| crystal | symmetry | system | functional | formation energy [eV] |
|---|---|---|---|---|
| ordered CdS0.75Se0.25 | Pmm2, No. 25 | neutral missing Se atom (VSe), 32-atom cell, from the pure elements | PBE | 2.61 |